With transition-state theory on ωB97M-V//r2SCAN+rVV10, we obtain for the reaction O-H* + Mo(cht)(CO)3 → O-Mo(CO)3(cht·H)* (Mo(cht)(CO)3 = tricarbonyl(cycloheptatriene)molybdenum) on amorphous Ta2O5 with 4.7 OH per nm² (1.27 nm² cell, gas at 10 Pa) (remark: r2SCAN+rVV10 missed its lab check on sticking probabilities; one patch of a glass that a learned potential made; the saddle may be that of another motion; the slab has a lower form; with estimated vibrations) an Arrhenius activation energy of the reaction from the adsorbed state at 250 °C of 1.62 eV, a base-10 logarithm of the unimolecular rate constant from the adsorbed state in s⁻¹ at 250 °C of -2.8, a log10 of the rate constant of the reverse reaction in s⁻¹ at 250 °C of 1.6 and a lg(r$_{f}$ / s⁻¹) per site, reverse reaction excluded, T = 250 °C of -4.7.

Calculations on the reaction O-H* + Ru(acac)3 → O-Ru(acac)2* + Hacac (Ru(acac)3 = tris(acetylacetonato)ruthenium) on amorphous MoO$_{3}$ with 4.1 × 10¹⁴ OH/cm² (model of Mo native oxide) (surface cell area 1.46 nm², p = 10 Pa) with transition-state theory on rev-vdW-DF2//r2SCAN+rVV10 (remark: this method missed its lab check on sticking probabilities; an electron probably moves on adsorption; an upper limit; from a constrained structure, not a true saddle; one patch of a glass that a learned potential made; the adsorbed molecule is an ion; with estimated vibrations) yield an Arrhenius activation energy of the reaction from the adsorbed state at 250 °C of 0.93 eV and a base-10 logarithm of the unimolecular rate constant from the adsorbed state in s⁻¹ at 250 °C of 1.6.

With transition-state theory on rev-vdW-DF2//r2SCAN+rVV10, we obtain for the reaction [C8H17O3P]H* + MoCl5 → [C8H17O3P]MoCl4* + HCl at a full inhibitor layer of octylphosphonic acid (bound by OctPO3H2 + NH2* → PC8H18O3* + NH3; 4.3 per nm²) on amorphous Si3N4 with 4.3 NH2 and 4.3 NH per nm² (1.16 nm² cell, gas at 10 Pa) (remark: not checked against measurements; from a constrained structure, not a true saddle; its edge-sharing tetrahedra may be unusually reactive; one patch of a glass that a learned potential made; the products lie above the transition state; the slab has a lower form; with estimated vibrations) an Arrhenius activation energy of the reaction from the adsorbed state at 400 °C of 2.34 eV, a base-10 logarithm of the unimolecular rate constant from the adsorbed state in s⁻¹ at 400 °C of -6.8 and a log10 of the reaction probability at 400 °C of -21.1.

With transition-state theory on rev-vdW-DF2//r2SCAN+rVV10, we obtain for the reaction O-H* + MoO2Cl2 → O-MoO2Cl* + HCl at a full inhibitor layer of CF3COOH (bound by CF3COOH + OH* → C2O2F3* + H2O; 3.6 per nm²), less one molecule per cell, on a-Al$_{2}$O$_{3}$ slab with 7.2 surface OH per nm² (surface cell area 1.11 nm², p = 10 Pa) (remark: not checked against measurements; one patch of a glass that a learned potential made; the slab has a lower form; with estimated vibrations) an Arrhenius activation energy of the reaction from the adsorbed state at 400 °C of 0.89 eV, a base-10 logarithm of the unimolecular rate constant from the adsorbed state in s⁻¹ at 400 °C of 6.6, a log10 of the rate constant of the reverse reaction in s⁻¹ at 400 °C of 10.3 and a log10 of the reaction probability at 400 °C of -5.2.

Calculations on the reaction O-H* + MoOCl4 → O-MoOCl3* + HCl at a full inhibitor layer of (dimethylamino)trimethylsilane (bound by SiMe3(NMe2) + H* → SiC3H9* + C2H7N; 2.8 per nm²), less one molecule per cell, on amorphous SiO2 with 4.1 OH per nm² (1.45 nm² cell, gas at 10 Pa) with transition-state theory on rev-vdW-DF2//r2SCAN+rVV10 (remark: not checked against measurements; one patch of a glass that a learned potential made; the slab has a lower form; with estimated vibrations) yield an Arrhenius activation energy of the reaction from the adsorbed state at 400 °C of 0.86 eV, a base-10 logarithm of the unimolecular rate constant from the adsorbed state in s⁻¹ at 400 °C of 5.9, a log10 of the rate constant of the reverse reaction in s⁻¹ at 400 °C of 9.7 and a log10 of the reaction probability at 400 °C of -7.7.

Calculations on the reaction Si-H* + GeH4 → Si-GeH3* + H2 on H-passivated Si(110) with a single H bonded to every outermost Si atom (surface cell area 1.25 nm², p = 10 Pa) with transition-state theory on rev-vdW-DF2//r2SCAN+rVV10 (remark: this method missed its lab check on sticking probabilities) yield an Arrhenius activation energy of the reaction from the adsorbed state at 250 °C of 2.11 eV, a base-10 logarithm of the unimolecular rate constant from the adsorbed state in s⁻¹ at 250 °C of -8.5 and a log10 of the reaction probability at 250 °C of -21.7.

Calculations on the reaction Ru(EtCp)2 → C14H17Ru* + H* (by C-H scission; Ru(EtCp)2 = bis(ethylcyclopentadienyl)ruthenium) at a full inhibitor layer of 1,2-ethanedithiol (bound by ethanedithiol → C2H5S2* + ½ H2; 3.2 per nm²), less one molecule per cell, on bare Ru(0001) (1.57 nm² cell, gas at 10 Pa) with transition-state theory on r2SCAN+rVV10 (remark: not checked against measurements; with estimated vibrations) yield an Arrhenius activation energy of the reaction from the adsorbed state at 250 °C of 0.22 eV, a log₁₀ of the Arrhenius prefactor for the surface reaction starting from the adsorbed state, in s⁻¹, at 250 °C of 12.8, a base-10 logarithm of the unimolecular rate constant from the adsorbed state in s⁻¹ at 250 °C of 10.7, a log10 of the rate constant of the reverse reaction in s⁻¹ at 250 °C of 5.7 and a log10 of the reaction probability at 250 °C of 0.0.

Calculations on the reaction [C4H9S]* + MoCl5 → Cl* + [C4H9S]MoCl4 at a full inhibitor layer of butanethiol (bound by BuSH + OH* → C4H9S* + H2O; 2.7 per nm²), less one molecule per cell, on a-TiO$_{2}$ slab with 4.1 surface OH per nm² (surface cell area 1.46 nm², p = 10 Pa) with transition-state theory on r2SCAN+rVV10 (remark: not checked against measurements; from a constrained structure, not a true saddle; one patch of a glass that a learned potential made; the products lie above the transition state; with estimated vibrations) yield an Arrhenius activation energy of the reaction from the adsorbed state at 400 °C of 0.42 eV, a log₁₀ of the Arrhenius prefactor for the surface reaction starting from the adsorbed state, in s⁻¹, at 400 °C of 13.2, a base-10 logarithm of the unimolecular rate constant from the adsorbed state in s⁻¹ at 400 °C of 10.1 and a log10 of the reaction probability at 400 °C of 0.0.

Calculations on the reaction Hacac → acac* + H* (by O-H scission; Hacac = acetylacetone (enol)) on amorphous WO$_{3}$ slab with a surface OH density of 4.1 per nm², modeling the native oxide on tungsten (surface cell area 1.46 nm², p = 10 Pa) with transition-state theory on r2SCAN+rVV10 (remark: this method missed its lab check on sticking probabilities; from a constrained structure, not a true saddle; one patch of a glass that a learned potential made; with estimated vibrations) yield an Arrhenius activation energy of the reaction from the adsorbed state at 250 °C of 0.70 eV, a log₁₀ of the Arrhenius prefactor for the surface reaction starting from the adsorbed state, in s⁻¹, at 250 °C of 13.0, a base-10 logarithm of the unimolecular rate constant from the adsorbed state in s⁻¹ at 250 °C of 6.2, a log10 of the rate constant of the reverse reaction in s⁻¹ at 250 °C of 4.2 and a lg(r$_{f}$ / s⁻¹) per site, reverse reaction excluded, T = 250 °C of 1.4.

With transition-state theory on optB88-vdW//r2SCAN+rVV10, we obtain for the reaction Mo(C6H6)2 → C12H11Mo* + H* (by C-H scission) at a full inhibitor layer of aniline (bound by aniline → C6H6N* + ½ H2; 2.6 per nm²) on bare Mo(110) surface (surface cell area 1.54 nm², p = 10 Pa) (remark: not checked against measurements; an unconfirmed saddle; the inhibitors move aside, over an unknown barrier; with estimated vibrations) an Arrhenius activation energy of the reaction from the adsorbed state at 250 °C of 1.46 eV, a base-10 logarithm of the unimolecular rate constant from the adsorbed state in s⁻¹ at 250 °C of -2.3 and a log10 of the rate constant of the reverse reaction in s⁻¹ at 250 °C of 11.4.

Calculations on the reaction Hf(NMe2)4 → C8H23HfN4* + H* (by C-H scission; Hf(NMe2)4 = tetrakis(dimethylamido)hafnium) at a full inhibitor layer of pivalic acid (bound by tBuCOOH → C5H9O2* + ½ H2; 3.4 per nm²), less one molecule per cell, on bare Cu(111) (1.48 nm² cell, gas at 10 Pa) with transition-state theory on optB88-vdW//r2SCAN+rVV10 (remark: not checked against measurements; the inhibitors move aside, over an unknown barrier; with estimated vibrations) yield an Arrhenius activation energy of the reaction from the adsorbed state at 250 °C of 1.02 eV, a base-10 logarithm of the unimolecular rate constant from the adsorbed state in s⁻¹ at 250 °C of 3.3 and a log10 of the reaction probability at 250 °C of -7.3.

With transition-state theory on rev-vdW-DF2//r2SCAN+rVV10, we obtain for the reaction MoCl5 → MoCl5* (between the inhibitors) at a full inhibitor layer of iodoethane (bound by EtI → C2H4* + I* + ½ H2; 2.7 per nm²) on bare W(110) (1.48 nm² cell, gas at 10 Pa) (remark: not checked against measurements; from a constrained structure, not a true saddle; the adsorbed precursor is ionized, so this holds only at about one per cell; the inhibitors move aside, over an unknown barrier; the top may be a constrained point on the way into the layer; with estimated vibrations) an Arrhenius activation energy of the reaction from the adsorbed state at 400 °C of 0.20 eV, a base-10 logarithm of the unimolecular rate constant from the adsorbed state in s⁻¹ at 400 °C of 10.7 and a lg(r$_{f}$ / s⁻¹) per site, reverse reaction excluded, T = 400 °C of 4.1.

Calculations on the reaction O-H* + HfCl4 → O-HfCl3* + HCl at a full inhibitor layer of pyrrole (bound by pyrrole + OH* → C4H4N* + H2O; 3.3 per nm²), less one molecule per cell, on amorphous HfO2 with 6.7 OH per nm² (1.19 nm² cell, gas at 10 Pa) with transition-state theory on rev-vdW-DF2//r2SCAN+rVV10 (remark: not checked against measurements; one patch of a glass that a learned potential made; with estimated vibrations) yield an Arrhenius activation energy of the reaction from the adsorbed state at 250 °C of 1.31 eV, a base-10 logarithm of the unimolecular rate constant from the adsorbed state in s⁻¹ at 250 °C of 0.5, a log10 of the rate constant of the reverse reaction in s⁻¹ at 250 °C of 10.3 and a log10 of the reaction probability at 250 °C of -0.1.

With transition-state theory on ωB97M-V//r2SCAN+rVV10, we obtain for the reaction O-H* + Si3H8 → O-SiH(SiH3)2* + H2 on amorphous Si2N2O with 1.7 NH2, 3.4 OH and 3.4 NH per nm² (1.18 nm² cell, gas at 10 Pa) (remark: r2SCAN+rVV10 missed its lab check on sticking probabilities; its edge-sharing tetrahedra may be unusually reactive; one patch of a glass that a learned potential made; the slab has a lower form) an Arrhenius activation energy of the reaction from the adsorbed state at 250 °C of 1.48 eV, a base-10 logarithm of the unimolecular rate constant from the adsorbed state in s⁻¹ at 250 °C of -1.8, a log10 of the rate constant of the reverse reaction in s⁻¹ at 250 °C of -7.1 and a log10 of the reaction probability at 250 °C of -13.5.

Calculations on the reaction N-H* + Hf(NO3)4 → N-Hf(NO3)3* + HNO3 on AlN(0001), with NH2 on three in four of the top Al atoms and NH3 on the rest (1.00 nm² cell, gas at 10 Pa) with transition-state theory on optB88-vdW//r2SCAN+rVV10 (remark: r2SCAN+rVV10 missed its lab check on sticking probabilities; a higher saddle may lie on the way; an upper limit; the adsorbed molecule has a nearly broken bond; the polar slab has an unscreened field) yield an Arrhenius activation energy of the reaction from the adsorbed state at 250 °C of 1.69 eV and a base-10 logarithm of the unimolecular rate constant from the adsorbed state in s⁻¹ at 250 °C of -2.7.

With transition-state theory on rev-vdW-DF2//r2SCAN+rVV10, we obtain for the reaction O-H* + Ru(EtCp)2 → O-Ru(EtCp)* + EtCpH (Ru(EtCp)2 = bis(ethylcyclopentadienyl)ruthenium) at a full inhibitor layer of (dimethylamino)trimethylsilane (bound by SiMe3(NMe2) + H* → SiC3H9* + C2H7N; 3.4 per nm²), less one molecule per cell, on a-InGaZnO$_{4}$ slab with 6.9 surface OH per nm² (surface cell area 1.16 nm², p = 10 Pa) (remark: not checked against measurements; one patch of a glass that a learned potential made; the slab has a lower form; with estimated vibrations) an Arrhenius activation energy of the reaction from the adsorbed state at 250 °C of 4.16 eV, a base-10 logarithm of the unimolecular rate constant from the adsorbed state in s⁻¹ at 250 °C of -27.4, a log10 of the rate constant of the reverse reaction in s⁻¹ at 250 °C of 1.5 and a log10 of the reaction probability at 250 °C of -40.1.

Calculations on the reaction [C4H9S]* + ZrCl4 → Cl* + [C4H9S]ZrCl3 at a full inhibitor layer of butanethiol (bound by BuSH → C4H9S* + ½ H2; 5.6 per nm²) on bare TiN(100) (1.78 nm² cell, gas at 10 Pa) with transition-state theory on r2SCAN+rVV10 (remark: not checked against measurements; from a constrained structure, not a true saddle; the reference layer relaxed to a lower form; the top may be a constrained point on the way into the layer; with estimated vibrations) yield an Arrhenius activation energy of the reaction from the adsorbed state at 250 °C of 2.67 eV, a log₁₀ of the Arrhenius prefactor for the surface reaction starting from the adsorbed state, in s⁻¹, at 250 °C of 12.2, a base-10 logarithm of the unimolecular rate constant from the adsorbed state in s⁻¹ at 250 °C of -13.6 and a log10 of the reaction probability at 250 °C of -27.8.